Crystal & Space group & Case & Theory & Remark & Result \\
\hline
clean (001)-oriented C54 TiSi$_2$ surface & - & surface Ti atom (bonded to 8 Si, and to Br of the adsorbate; 0.1 Å above the adsorbate-free surface's top heavy atom; one of 2 alike) beside reacted Br2 (split into 2 × Br (on Ti)), at a coverage of 0.64/nm² & r²SCAN on r²SCAN+rVV10 geometries & the thin slab distorts; the surface is metastable, as it has a lower form; other products may be lower & ground-state partial charge on Ti from Bader analysis 1.36 e; Ti Bader charge (core-hole state, incl. hole charge) 0.95 e \\
amorphous HfO2 with 6.7 OH per nm² & - & Ti atom (bonded to 4 I, and to 2 O of the surface) of intact adsorbed TiI4, coverage 0.84 per nm² & r²SCAN on r²SCAN+rVV10 geometries & one small patch, and a learned potential made the glass & ground-state partial charge on Ti from Bader analysis 1.93 e \\
NbB$_2$ & P6/mmm & one extra Ti atom, having replaced one B by kick-out, that B pushed off its site & DFT (r2SCAN) & - & QTAIM atomic charge q(Ti) 0.96 e; local magnetic moment on Ti 0 Bohr magnetons; trace of the relaxation volume tensor 24.2 Å3; d$_{min}$(Ti-B) 2.00 Å \\
hydroxylated anatase TiO2(001), with 4.7 terminal OH per nm² & - & surface Ti atom (bonded to 5 O, and to N of the adsorbate; 1.4 Å below the adsorbate-free surface's top heavy atom) beside intact adsorbed HfCp(NMe2)3, coverage 0.78 per nm² & r²SCAN on r²SCAN+rVV10 geometries & the real surface's full reconstruction is left out; at best metastable, as a reacted form is lower & ground-state partial charge on Ti from Bader analysis 2.32 e \\